Simulation summary

## F-43m AlSb(110) on Immm CsS(101)
r²SCAN+rVV10 results
work of separation: 0.511 J/m²
shortest distance across: 2.30 Å
interface dipole: 2.43 eV

## Ni₄SiZn₂ [P4/mmm]
r²SCAN results
calculated band gap: 0.00 eV

## In₀.₃₇₅Ga₀.₆₂₅As/In₀.₈₁₂₅Ga₀.₁₈₇₅As₀.₀₆₂₅P₀.₉₃₇₅ heterojunction, (001) orientation, at the in-plane lattice constant of In₀.₂₅Ga₀.₇₅As
HSE06 + SOC results
electron barrier from the first layer into the second: 0.274 eV
hole barrier from the first layer into the second: 0.427 eV
calculated first layer's gap: 0.770 eV
calculated second layer's gap: 1.47 eV

## trirutile ZnSb₂O₆(101)/rhombohedral Al₂O₃(011̄2) stack
r²SCAN+rVV10 with HSE06 band edges results
valence offset (film less substrate): 0.196 eV
conduction offset (film less substrate): -5.19 eV

## orthorhombic BaBr₂(001)/hexagonal BaNiO₃(101̄0) stack, fit 2
r²SCAN+rVV10 with HSE06 band edges results
valence offset (film less substrate): 0.778 eV
conduction offset (film less substrate): 2.77 eV

## hexagonal InN(112̄0)/tetragonal Ba₂SnO₄(001) stack
r²SCAN+rVV10 with HSE06 band edges results
valence offset (film less substrate): 2.00 eV
conduction offset (film less substrate): -1.74 eV

## Fm-3m SrO(100) on P4mm BaTiO3(100)
r²SCAN+rVV10 results
work of separation: 1.16 J/m²
shortest distance across: 1.88 Å
interface dipole: -2.61 eV

## HfO₄Pb [Pnc2]
r²SCAN results
volume: 12.9 Å³/atom

## rhombohedral BaSiF₆(101̄0)/cubic Lu₂O₃(100) stack
r²SCAN+rVV10 with HSE06 band edges results
valence offset (film less substrate): -3.98 eV
conduction offset (film less substrate): 0.617 eV

## AlRh₄Ti [I4/mmm]
r²SCAN results
density: 9.79 g/cm³
energy above competing phases: 51 meV/atom
cohesive energy: 5.79 eV/atom
states at Fermi level: 0.57 per eV per atom

## cubic YN(100) on cubic BeS(100)
r²SCAN+rVV10 results
work of separation: 1.97 J/m²
shortest distance across: 1.63 Å
interface dipole: -2.06 eV

## CaY6Te8 [Fm-3m]
r²SCAN+rVV10 results
volume: 30.7 Å³/atom

## Ge₃Zr [Cmcm]
r²SCAN results
net moment: 0.00 μB/atom

## delafossite PtCoO₂(011̄2)/zinc-blende AlSb(110) contact
r²SCAN+rVV10 with HSE06 band edges results
remark: this method failed a lab check: a barrier's change between two metals on one substrate
electron barrier: 0.779 eV
hole barrier: 0.775 eV

## VS₂/MoTe₂ monolayer
r²SCAN+rVV10 results
unrelaxed work of separation: 0.343 J/m²
spacing: 3.44 Å
work function of the contact: 5.68 eV
change of vacuum level on adding the sheet: -0.659 eV

## Pnma CoB(210) on Pnma MoO3(100)
r²SCAN+rVV10 results
shortest distance across: 1.82 Å
interface dipole: -1.24 eV